PBEsol run on Si: silicon with 3 O added and 1 Si removed, structure cfc1ac finished: energy from the start = -0.35 eV